First-principles data

beta-Ga2O3 (space group C2/m), Ti_Ga-H_i complex, charge +1, spin 1/2, on the Ga site with 6 O at a mean 2.00 Å, about C1 symmetry, nucleus: Ga with 4 O at 1.83 to 1.86 Å, 3.33 Å from the atom with the most spin
functional: DFT-HSE06
remark: the sign means little, as η is near 1
quadrupole coupling eQVzz/h of ⁶⁹Ga: -14.7 MHz
field-gradient asymmetry η: 0.98

polar orthorhombic HfO2 (space group Pca2_1) with 3.12% of the cations replaced by Ca and 6.25% by Ta, fully relaxed Hf29Ta2CaO64 supercell, one special quasi-random structure
functional: r²SCAN+rVV10
density: 10.346 g/cm³
effective polar phonon frequency: 309 cm-1

hydroxylated hexagonal La2O3(0001) (10.0 OH/nm²), N atom (in C12H29N3Ta; bonded to 2 C and Ta; one of 2 alike) of the adsorbed product of the step O-H* + Ta(NtBu)(NEt2)3 → O-Ta(NtBu)(NEt2)2* + HNEt2, adsorbate coverage of 0.83 per nm²
functional: r²SCAN ΔSCF on r²SCAN+rVV10 geometries
remark: its lab check passed, but had no case like this; one of several forms of this termination; the surface is metastable, as it has a lower form; the product may have lower forms; a little less sure, as it converged slowly
core-level N 1s binding energy (from the vacuum level of the adsorbate-free surface, calibrated to one measured line): 401.24 eV

amorphous In-Ga-O with In:Ga = 2:1, Ga atom (neighbours O at 1.95, 1.95, 1.97, 1.97 and 2.08 Å; H at 1.74 Å; nearest metal In at 2.78 Å; 1.74 Å from the defect) at an O vacancy holding one H (charge -1; as H on metal; the missing O was bonded to 2 In and 1 Ga; nearest metals Ga at 1.8 Å, In at 2.0 Å, In at 2.4 Å, In at 3.4 Å and In at 3.5 Å)
functional: LAK ΔSCF on r²SCAN geometries
remark: not checked against measurements; a learned potential made the glass; it may ionize in a larger cell; metals trap two of the electrons, and in HSE06 such forms are almost never as stable as charge +1; includes a lasting rearrangement of the glass; without the cell's charged background, about 0.2 eV higher per unit of positive charge
core-level Ga 2p binding-energy shift (relative to its element's mean in the defect-free film): -0.31 eV

amorphous Si3N4 with 4.3 NH2 and 4.3 NH per nm², etch step (*N)3Si(NH2) + HF(g) + NH3(g) → (*N)3SiF + NH3(g) + NH3(g) (HF replacing NH2, with NH3 as the proton's relay), at the Si that starts bonded to N at 1.73, N at 1.73, N at 1.79 and N at 1.79 Å, whose 1.73 Å bond breaks, 1.16 nm² cell
functional: r²SCAN+rVV10
remark: not checked against measurements; its edge-sharing tetrahedra may be unusually reactive; one patch of a glass that a learned potential made; one site of one small amorphous model; the surface is metastable, as it has a lower form
reaction energy (from the separated reactants to the separated products): -1.07 eV
reaction energy (from the separated reactants to the adsorbed products, before desorption): -1.75 eV
desorption energy of both gaseous products: 0.68 eV

H-covered Ge(111) with one adatom bound to each topmost Ge, etch step (*Ge)SiI3 + HCl(g) → *GeH + SiI3Cl(g) (HCl breaking the last Si-Ge back bond), 1.25 nm² supercell
functional: transition-state theory on RPBE//r²SCAN+rVV10
remark: r2SCAN+rVV10 missed its lab check on barriers
log10 of the rate of crossing the barrier in s⁻¹ (from the gas at 1 Torr, per free site, 25 °C): -30.6
log10 of the rate of crossing the barrier in s⁻¹ (from the gas at 1 Torr, per free site, 250 °C): -16.2
log10 of the rate of crossing the barrier in s⁻¹ (from the gas at 1 Torr, per free site, 600 °C): -8.3

reaction MoO2(acac)2* → MoO2(CH3C(O)CC(CH3)O)(acac)* + H* on Mo(110) precovered with 9.1 NH per nm², 1.75 nm² cell, acac: acetylacetonate
functional: harmonic transition-state theory on r²SCAN+rVV10//rev-vdW-DF2
remark: the same calculation in rev-vdW-DF2 missed its lab check on clean surfaces' barriers; the layer has a lower arrangement that the search missed; the layer rearranges into a higher form than its reference, and a lower one may exist; any barrier to entering the layer is left out; may be too fast, as any rise to the separated fragments isn't counted
log10 of the reaction probability per collision from the gas (300 °C, if the layer doesn't block it): 0.0

the aqueous cleavage of the Si-O bond of Si(OH)2-O in the ring Si(OH)2O(Si(OH)2O) (a cluster model of strained SiO2) by H3PO4, 3 further explicit waters, etchant at 1 mol/L, associative path
functional: ωB97M-V/SMD//B3LYP-D4
remark: this method missed its lab check
gas-phase electronic part of the Gibbs energy barrier at 25 °C: 12.7 kJ/mol
continuum solvation part of the Gibbs energy barrier at 25 °C: 6.8 kJ/mol
zero-point part of the Gibbs energy barrier at 25 °C: -4.9 kJ/mol
thermal enthalpy part of the Gibbs energy barrier at 25 °C: -3.7 kJ/mol
entropic (-TΔS) part of the Gibbs energy barrier at 25 °C: 9.4 kJ/mol